Simulation summary

monoclinic HfO₂, lutetium on the hafnium site neighboring zirconium on the hafnium site, charge +1, spin 1, about C1 symmetry, nucleus: Hf with 7 O at 2.04 to 2.20 Å, 2.11 Å from the atom with the most spin; DFT-HSE06 (remark: the isotropic part lacks core polarization); ¹⁷⁷Hf Fermi contact hyperfine interaction -9.88 MHz; dipolar ¹⁷⁷Hf hyperfine coupling constant T (A∥ = a_iso + 2T) -0.37 MHz